monoclinic hafnium(IV) oxide, Sr–H complex (Sr_Hf–H_i), net magnetization 1 μB (q = -2), 0 μB (q = -3) by HISS (remark: one charge is never the lowest (negative U); the pair isn't bound at some charges) => configuration coordinate displacement ΔQ for the -2/-3 transition 4.82 amu^½ Å, largest single-atom relaxation between charge states -2 and -3 0.62 Å